Calculated properties

Task: estimate the PBEsol result for Hf23 O6 W1 in C2, #5.
Answer: electronic DOS in a window of about ±0.4 eV centered on the Fermi energy 0.637 states/eV per atom

Task: estimate the HSE06 result for Ga1 Mn1 Pd14 in P4/mmm, #123.
Answer: electronic DOS in a window of about ±0.4 eV centered on the Fermi energy 0.504 states/eV per atom, spin polarisation in the vicinity of the Fermi level -43.27 % and largest atomic spin magnetic moment 4.406 Bohr magnetons

Task: estimate the BEEF-vdW result for O12 Ta4 Ti1 V1 in Cm, #8.
Answer: electronic DOS in a window of about ±0.4 eV centered on the Fermi energy 0.364 states/eV per atom, spin polarisation in the vicinity of the Fermi level 22.27 % and largest atomic spin magnetic moment 2.312 Bohr magnetons

Task: estimate the LDA result for a Zn atom occupying an Al lattice site in Al1 Ni7 in Fm-3m, #225 (substitution level 1/4).
Answer: electronic DOS in a window of about ±0.4 eV centered on the Fermi energy 1.378 states/eV per atom, spin polarisation in the vicinity of the Fermi level -32.43 %, total spin magnetic moment of the cell 10.43 Bohr magnetons and largest atomic spin magnetic moment 0.408 Bohr magnetons

Q: What does r2SCAN give for a neutral Cu-on-Ru antisite in RuCu3Al4 in P4/mmm (32-atom cell)?
A: The electronic DOS in a window of about ±0.4 eV centered on the Fermi energy is 0.274 states/eV per atom.

Q: What does r2SCAN+D3(BJ) give for Ti2Sn3Se10 in P-1 (remark: doubtful: this method may have relaxed the cell to another structure than the given one)?
A: The electronic DOS in a window of about ±0.4 eV centered on the Fermi energy is 0.211 states/eV per atom.

Q: What does LDA give for ordered Mg<sub>3</sub>In<sub>0.5</sub>Al<sub>0.5</sub> in P4/mmm, #123?
A: The electronic DOS in a window of about ±0.4 eV centered on the Fermi energy is 0.416 states/eV per atom.

Q: What does HSE06 give for a Ge atom occupying an Al lattice site (next to 4 Ag and 8 Al) in Ag1 Al3 Ni1 in I4mm, #107 (substitution level 1/15)?
A: The electronic DOS in a window of about ±0.4 eV centered on the Fermi energy is 0.309 states/eV per atom.

Task: estimate the WC result for Si1 Ti3 in Cmcm, #63.
Answer: electronic DOS in a window of about ±0.4 eV centered on the Fermi energy 1.025 states/eV per atom

Q: What does LDA give for Mo3 N6 Ti1 Zr2 in P312, #149?
A: The electronic DOS in a window of about ±0.4 eV centered on the Fermi energy is 0.353 states/eV per atom.

Task: estimate the PBEsol result for a Sn atom occupying an In lattice site (site 1 of 2) in Au12 Cu1 In3 in P4/mmm, #123 (substitution level 1/6).
Answer: electronic DOS in a window of about ±0.4 eV centered on the Fermi energy 0.330 states/eV per atom

Q: What does PBEsol give for a neutral Pd-on-Mg antisite in Mg2PdBi in P4/mmm (32-atom cell)?
A: The electronic DOS in a window of about ±0.4 eV centered on the Fermi energy is 0.350 states/eV per atom.

Task: estimate the rev-vdW-DF2 result for a neutral Se interstitial in TaMo2S3Se3 in Cm (27-atom cell).
Answer: electronic DOS in a window of about ±0.4 eV centered on the Fermi energy 0.240 states/eV per atom

Q: What does SCAN+rVV10 give for HfZrIr6Ge8 in Cm?
A: The electronic DOS in a window of about ±0.4 eV centered on the Fermi energy is 0.432 states/eV per atom.

Task: estimate the vdW-DF result for a Ta atom occupying a Sc lattice site in Al1 Ir1 Sc2 in Fm-3m, #225 (substitution level 1/16).
Answer: electronic DOS in a window of about ±0.4 eV centered on the Fermi energy 0.501 states/eV per atom

Task: estimate the PBEsol result for a neutral vacancy on the N sublattice (site 2 of 4) in C1 N4 Nb3 V2 in P3m1, #156 (40-atom supercell).
Answer: electronic DOS in a window of about ±0.4 eV centered on the Fermi energy 0.433 states/eV per atom

Task: estimate the r2SCAN+D3(BJ)-ATM result for neutral H at an interstitial site in B1 P2 Ti6 in P-62m, #189 (27-atom supercell).
Answer: electronic DOS in a window of about ±0.4 eV centered on the Fermi energy 0.415 states/eV per atom

Q: What does PBEsol give for a neutral Ga-on-Zn antisite (site 2 of 2) in Zn3GaO4 in I-42m (32-atom cell)?
A: The electronic DOS in a window of about ±0.4 eV centered on the Fermi energy is 0.126 states/eV per atom.

Q: What does HSE03+SOC give for a Lu atom occupying a Sc lattice site (site 1 of 3) in Sc3 Zr1 in C2/m, #12 (substitution level 1/24)?
A: The electronic DOS in a window of about ±0.4 eV centered on the Fermi energy is 1.329 states/eV per atom.

Q: What does r2SCAN give for a neutral vacancy on the Ir sublattice in Ir1 Rh3 in Pmmm, #47 (32-atom supercell)?
A: The electronic DOS in a window of about ±0.4 eV centered on the Fermi energy is 1.203 states/eV per atom.

Task: estimate the r2SCAN result for a Sc atom occupying a Ti lattice site in Al2 Cu2 Pd2 Ti1 Zr1 in P-4m2, #115 (substitution level 1/4).
Answer: electronic DOS in a window of about ±0.4 eV centered on the Fermi energy 0.445 states/eV per atom

Q: What does PBEsol give for a Ge atom occupying a Si lattice site in Al3 Fe1 La3 Si2 in P31m, #157 (substitution level 1/6)?
A: The electronic DOS in a window of about ±0.4 eV centered on the Fermi energy is 0.592 states/eV per atom.

Task: estimate the r2SCAN result for a Ga atom occupying an Au lattice site (next to 5 Au, 1 Cu and 5 In) in Au6 Cu1 In3 in R-3, #148 (substitution level 1/24).
Answer: electronic DOS in a window of about ±0.4 eV centered on the Fermi energy 0.298 states/eV per atom

Task: estimate the HSE12s result for YbCr2Si2 in I4/mmm.
Answer: electronic DOS in a window of about ±0.4 eV centered on the Fermi energy 0.328 states/eV per atom, spin polarisation in the vicinity of the Fermi level -11.65 % and largest atomic spin magnetic moment 0.673 Bohr magnetons